DFT results

| crystal | symmetry | theory | result | experimental value |
|---|---|---|---|---|
| Mn2Co4Au2N | I4/mmm | GGA-PBEsol | density ρ 12.09 g/cm^3; average nearest-neighbor distance ⟨d_NN⟩ 2.078 Å; unit-cell parameter a 5.309 Å; lattice constant c 7.348 Å; avg. NN distance (Co) 1.922 Å | - |
| La8SbPTe6 | C2/m | GGA-PBEsol | density ρ 6.587 g/cm^3; average nearest-neighbor distance ⟨d_NN⟩ 3.120 Å; unit-cell parameter a 29.66 Å; cell length b 4.451 Å; lattice constant c 7.777 Å; lattice parameter β (conventional cell) 94.73 deg | - |
| O2SW | P4/mmm, tetragonal | r²SCAN | density ρ 6.039 g/cm^3; average nearest-neighbor distance ⟨d_NN⟩ 2.014 Å; average distance from O to its 2 nearest neighbors 1.895 Å; average distance from S to its 2 nearest neighbors 2.372 Å | - |
| Co2IrMn3Si6 | C2/m, monoclinic | r²SCAN | density ρ 8.181 g/cm^3; average nearest-neighbor distance ⟨d_NN⟩ 2.376 Å; unit-cell parameter a 7.971 Å; cell length b 5.547 Å; lattice constant c 6.193 Å; lattice parameter β (conventional cell) 107.4 deg | - |
| ordered ScSi0.75Ge0.25 | Cm, monoclinic | r²SCAN | density ρ 3.805 g/cm^3; average nearest-neighbor distance ⟨d_NN⟩ 2.611 Å; unit-cell parameter a 8.009 Å; cell length b 7.381 Å; lattice constant c 5.360 Å; lattice parameter β (conventional cell) 111.9 deg | - |
| CuNi3PdSc | R3m, rhombohedral | r²SCAN | density ρ 8.445 g/cm^3; average nearest-neighbor distance ⟨d_NN⟩ 2.516 Å; unit-cell parameter a 4.762 Å; lattice constant c 11.74 Å; average distance from Ni to its 6 nearest neighbors 2.385 Å; average distance from Cu to its 6 nearest neighbors 2.392 Å | - |
| BiS4SbSc2 | C2, monoclinic | GGA-PBEsol | density ρ 4.863 g/cm^3; average nearest-neighbor distance ⟨d_NN⟩ 2.571 Å; unit-cell parameter a 16.68 Å; cell length b 3.610 Å; lattice constant c 6.272 Å; lattice parameter β (conventional cell) 97.09 deg | - |
| Al2O6PbSr | Fm-3m, cubic | r²SCAN | density ρ 6.861 g/cm^3; average nearest-neighbor distance ⟨d_NN⟩ 2.044 Å; unit-cell parameter a 7.551 Å; average distance from Sr to its 12 nearest neighbors 2.670 Å; average distance from Pb to its 12 nearest neighbors 2.670 Å | - |
| AlCr2Ga11Ti2 | Fmm2, orthorhombic | GGA-PBEsol | density ρ 6.967 g/cm^3; average nearest-neighbor distance ⟨d_NN⟩ 2.646 Å; unit-cell parameter a 7.485 Å; cell length b 7.495 Å; lattice constant c 16.89 Å; average distance from Al to its 12 nearest neighbors 2.760 Å | - |
| Mo2WPt6Cu3 | Cmmm | r²SCAN | density ρ 16.80 g/cm^3; average nearest-neighbor distance ⟨d_NN⟩ 2.686 Å; unit-cell parameter a 3.915 Å; cell length b 11.72 Å; lattice constant c 7.482 Å; average distance from W to its 12 nearest neighbors 2.751 Å | - |
| Ca3FeO4 | Pm-3m, cubic | r²SCAN | density ρ 3.915 g/cm^3; average nearest-neighbor distance ⟨d_NN⟩ 2.335 Å; unit-cell parameter a 4.670 Å; average distance from Ca to its 6 nearest neighbors 2.335 Å; average distance from Fe to its 6 nearest neighbors 2.335 Å | - |
| AgAsCu2S4 | C2, monoclinic | r²SCAN | density ρ 4.662 g/cm^3; average nearest-neighbor distance ⟨d_NN⟩ 2.291 Å; average distance from Cu to its 4 nearest neighbors 2.300 Å; average distance from Ag to its 4 nearest neighbors 2.496 Å | - |
| Br2CdI4InRb | C2, monoclinic | r²SCAN | density ρ 4.250 g/cm^3; average nearest-neighbor distance ⟨d_NN⟩ 2.901 Å; unit-cell parameter a 7.284 Å; cell length b 13.14 Å; lattice constant c 8.025 Å; lattice parameter β (conventional cell) 94.31 deg | - |
| Cu3V | I4/mmm, tetragonal | r²SCAN | density ρ 8.404 g/cm^3; average nearest-neighbor distance ⟨d_NN⟩ 2.493 Å; average distance from Cu to its 12 nearest neighbors 2.621 Å | - |
| Cl4I2Rb2Te | I4/m, tetragonal | r²SCAN | density ρ 3.528 g/cm^3; average nearest-neighbor distance ⟨d_NN⟩ 2.839 Å; unit-cell parameter a 7.725 Å; lattice constant c 10.95 Å; avg. NN distance (Cl) 2.556 Å | - |
| GaB4As3PSb | P1 | HSE | density ρ 5.255 g/cm^3; average nearest-neighbor distance ⟨d_NN⟩ 2.083 Å; unit-cell parameter a 5.009 Å; cell length b 6.085 Å; lattice constant c 6.098 Å; average distance from P to its 3 nearest neighbors 1.983 Å | - |
| AuCu4Pd2Sn | Amm2, orthorhombic | r²SCAN | density ρ 11.38 g/cm^3; average nearest-neighbor distance ⟨d_NN⟩ 2.640 Å; unit-cell parameter a 4.434 Å; cell length b 5.467 Å; lattice constant c 9.420 Å; average distance from Cu to its 12 nearest neighbors 2.717 Å | - |
| Sr2Cu2ScAlN2 | Imma | r²SCAN | density ρ 4.501 g/cm^3; average nearest-neighbor distance ⟨d_NN⟩ 2.165 Å; unit-cell parameter a 5.306 Å; cell length b 5.622 Å; lattice constant c 19.90 Å; avg. NN distance (Al) 1.799 Å | - |
| AlBr2NiTe2 | P-1, triclinic | rev-vdW-DF2 | density ρ 5.469 g/cm^3; average nearest-neighbor distance ⟨d_NN⟩ 2.531 Å; unit-cell parameter a 6.117 Å; cell length b 7.517 Å; lattice constant c 7.637 Å; average distance from Ni to its 6 nearest neighbors 2.635 Å | - |
| AsCd2Na2P | P-4m2, tetragonal | GGA-PBEsol | density ρ 4.728 g/cm^3; average nearest-neighbor distance ⟨d_NN⟩ 2.767 Å; average distance from As to its 8 nearest neighbors 2.798 Å; average distance from P to its 8 nearest neighbors 2.762 Å | - |
| MgZnSe2 | Pm | HSE | density ρ 4.164 g/cm^3; average nearest-neighbor distance ⟨d_NN⟩ 2.492 Å; unit-cell parameter a 6.713 Å; cell length b 8.240 Å; lattice constant c 7.140 Å; lattice parameter β (conventional cell) 90.00 deg | - |
| Al2MoNb | P4mm, tetragonal | r²SCAN | density ρ 6.212 g/cm^3; average nearest-neighbor distance ⟨d_NN⟩ 2.722 Å; average distance from Mo to its 14 nearest neighbors 2.937 Å; average distance from Nb to its 14 nearest neighbors 2.958 Å | - |
| A15 Nb3Pt | Pm-3n, cubic | r²SCAN | density ρ 11.40 g/cm^3; average nearest-neighbor distance ⟨d_NN⟩ 2.660 Å; unit-cell parameter a 5.168 Å; average distance from Nb to its 14 nearest neighbors 3.003 Å | density = 11.5 g/cm³, a = 5.155 Å (A15) |
| K2CdGeSe3S | Cm | HSE | density ρ 3.995 g/cm^3; average nearest-neighbor distance ⟨d_NN⟩ 2.594 Å; unit-cell parameter a 6.812 Å; cell length b 11.38 Å; lattice constant c 6.636 Å; lattice parameter β (conventional cell) 120.7 deg | - |